Compound, System, Theory, Remark, Result
amorphous SiO2 with 4.1 OH/nm², "band of the Hf-Cl stretch of Cl bonded to Hf (mixed with the torsion of OH bonded to Si; one mode per cell) at the reacting site after the step O-H* + HfCl4 → O-HfCl3* + HCl, 1.5 nm² cell", r²SCAN+rVV10, "one small patch, and a learned potential made the glass; the product may have lower forms", average bond length for the stretching mode 2.306 Å; Cartesian spring constant between the bonded atoms along the internuclear axis 16.0 eV/Å²; contribution of the assigned motion to the band 76 %
hydroxylated α-Al2O3(0001) slab bearing 15.3 bridging OH per square nanometer of surface, "band of the O-H stretch of hydrogen-bonded OH bonded to two Al (2 modes per cell) at the reacting site before the step O-H* + MoCl5 → O-MoCl4* + HCl, 1.4 nm² cell", rev-vdW-DF2, -, average bond length for the stretching mode 0.986 Å
"Si(100)-(2×1), with one F on each dimer atom", "band of the Si-F stretch of F bonded to Si (8 modes per cell), 1.2 nm² cell", r²SCAN+rVV10, -, average bond length for the stretching mode 1.603 Å; Cartesian spring constant between the bonded atoms along the internuclear axis 29.6 eV/Å²
β-Si3N4(0001) with 6.0 NH2 and 6.0 NH per nm², "band of the antisymmetric Si-N stretch of NH bonded to two Si (mixed with the bend of NH bonded to two Si; one mode per cell) at the reacting site after the step N-H* + MoCl5 → N-MoCl4* + HCl, 1.5 nm² cell", rev-vdW-DF2, the product may have lower forms, average bond length for the stretching mode 1.718 Å